| Compound | Symmetry | Theory | Result |
|---|---|---|---|
| CaF2 | Fm-3m | r2SCAN+rVV10 | lowest optical vibration at Γ 271 cm⁻¹; highest vibration at Γ, with the longitudinal shift 482 cm⁻¹ |
| Na2HgI4 | I-42m | r2SCAN+rVV10 | calculated band gap 2.25 eV |
| AgGaTeSe | I212121 | a fit to the RPA's screening (on r2SCAN's bands) | inverse range of the screening 1.18 Å⁻¹ |
| CaZn3Te4 | I-42m | HSE06 | calculated band gap 2.13 eV |